Simulation summary

crystal & symmetry & functional & result \\
\hline
YAgGa$_{2}$ & Cmcm, #63 & DFT-r2SCAN & Y-site V$_{zz}$ 1.61 ×10²¹ V/m²; asymmetry parameter η of the Y EFG tensor 0.14; Ag-site V$_{zz}$ -1.13 ×10²¹ V/m²; asymmetry parameter η of the Ag EFG tensor 0.51; Ga-site V$_{zz}$ 2.53 ×10²¹ V/m²; asymmetry parameter η of the Ga EFG tensor 0.12 \\
C$_{14}$H$_{16}$N$_{2}$ & P2$_{1}$/c, #14 & r2SCAN+rVV10 & avg. Bader vol. (C) 10.4 Å³; avg. Bader vol. (H) 6.1 Å³; avg. Bader vol. (N) 13.4 Å³ \\